Calculated properties

At the LAK level, the neutral Sb vacancy (V_{Sb}) (next to 1 Se and 5 Te) in a sheet of Sb6SeTe8 (30-site supercell, all Δμ = 0 relative to the elemental phases) (remark: doubtful: it includes the strain energy of another functional's geometry) shows an energy of formation of 1.1 eV. At the r²SCAN level, the neutral Sc vacancy (V_{Sc}) in YScAsSe (space group R3m) (28-site supercell, all Δμ = 0 relative to the elemental phases) shows an energy of formation of 2.9 eV. According to HSE, the neutral Se vacancy (V_{Se}) (site 3 of 4) in NaTi5Se8 (space group C2/m) (28-site supercell, all Δμ = 0 relative to the elemental phases) (remark: doubtful: it includes the strain energy of another functional's geometry) has an energy of formation of 3.4 eV. According to DFT-LDA, a neutral Se vacancy (6-fold site) in BaCaZnSe3 (space group Cmcm) (36-atom cell, from the pure elements) (remark: doubtful: it includes the strain energy of another functional's geometry) has an energy of formation of 4.2 eV. According to r²SCAN+D3(BJ), the neutral Ca vacancy (V_{Ca}) in calcium gallate (space group Fd-3m) (28-site supercell, all Δμ = 0 relative to the elemental phases) has an energy of formation of 9.4 eV. At the GGA-PBEsol level, a neutral U-on-Zn antisite in UNi4Zn (space group F-43m, cubic) (24-atom cell, from the pure elements) shows an energy of formation of 0.8 eV. At the r²SCAN+rVV10 level, a neutral O interstitial in Ca2Au4AgAl3 (space group P-4m2) (30-atom cell, from the pure elements) shows an energy of formation of -3.7 eV. According to MACE-MPA-0 (machine-learned potential), a neutral Sr interstitial in SrRh6Sn3As (space group P-6m2) (33-atom cell, from the pure elements) has an energy of formation of 4.1 eV. At the SOGGA level, a neutral Ti vacancy (site 3 of 4) in HfTi7N8 (space group Cmmm) (32-atom cell, from the pure elements) (remark: doubtful: it includes the strain energy of another functional's geometry) shows an energy of formation of 3.7 eV. At the r²SCAN+D3(BJ) level, the neutral In vacancy (V_{In}) (site 1 of 3) in In5GaSb6 (space group P2) (24-site supercell, all Δμ = 0 relative to the elemental phases) (remark: doubtful: it includes the strain energy of another functional's geometry) shows an energy of formation of 2.9 eV. At the PET-OMat-S (machine-learned potential) level, neutral La on the Al site (La_{Al}) (4-fold site) in LaGaAl3 (space group I4mm) (45-site supercell, all Δμ = 0 relative to the elemental phases) shows an energy of formation of 1.7 eV. According to HSE, a neutral V vacancy in Mn2V2O7 (space group P-1) (66-atom cell, from the pure elements) (remark: doubtful: it includes the strain energy of another functional's geometry) has an energy of formation of 9.8 eV. At the WC level, neutral Ti on the Cu site (Ti_{Cu}) (16-fold site) in TiCu5 (space group F-43m) (copper-rich, 24 atoms/cell) (remark: doubtful: it includes the strain energy of another functional's geometry) shows an energy of formation of 0.4 eV. At the MACE-MPA-0 (machine-learned potential) level, neutral P on the Ga site (P_{Ga}) (site 4 of 6) in InGa6P3As4 (space group R3m) (42-site supercell, all Δμ = 0 relative to the elemental phases) shows an energy of formation of 1.9 eV. According to GGA-PBEsol, the neutral Ru vacancy (V_{Ru}) in HfRu3C (space group Pm-3m) (40-site supercell, all Δμ = 0 relative to the elemental phases) has an energy of formation of 2.1 eV. At the GGA-PBEsol level, a neutral O interstitial (O_{i}) in Sr5Ca2 (space group C2/m) (calcium-rich, 28 atoms/cell) shows an energy of formation of -5.3 eV.